Computed values

Formula, System, Method, Remark, Result
amorphous HfAl2O5, "holes trapped by the film itself, mean over sites", HSE, this method failed its lab check; a learned potential made the glass, effective correlation energy U (charge +1) -0.06 eV
amorphous SiO2, "interstitial Ca, mean over sites", HSE, this method failed its lab check; a learned potential made the glass; HSE06 spreads holes too much in silica; only 2 of 6 sites gave a value, effective correlation energy U (charge +1) -0.61 eV
Al2O3 glass, "Ag replacing Al (AgAl), averaged over sites", HSE, this method failed its lab check; a learned potential made the glass, effective correlation energy U (charge -1) 0.42 eV
Al2MgO4 glass, "C interstitial (C_i), averaged over sites", HSE, this method failed its lab check; a learned potential made the glass, effective correlation energy U (charge +2) 2.71 eV; effective correlation energy U (charge +1) -0.43 eV; effective correlation energy U (charge 0) 0.40 eV; effective correlation energy U (charge -1) 0.88 eV; effective correlation energy U (charge -2) -0.16 eV
ZrSiO4 glass, "missing O atom (VO), averaged over sites", HSE, this method failed its lab check; a learned potential made the glass, effective correlation energy U (charge +1) -0.45 eV
Si2N2O glass, "Au interstitial (Au_i), averaged over sites", HSE, this method failed its lab check in oxides; a learned potential made the glass; only 2 of 6 sites gave a value, effective correlation energy U (charge +1) 3.02 eV
Hf2Si2N2O5 glass, "H interstitial (H_i), averaged over sites", HSE, this method failed its lab check in oxides; a learned potential made the glass; only 2 of 6 sites gave a value, effective correlation energy U (charge 0) -1.33 eV